{"formula": "cubic cobalt disilicide", "sg": "Fm-3m, #225", "case": "fluorite structure, (110)[001] shear, other stress components relaxed", "xc": "r²SCAN", "remark": "past the first instability in r2SCAN", "bond length d of the most stretched Si–Si pair at a shear strain of 14% [Å]": 2.896}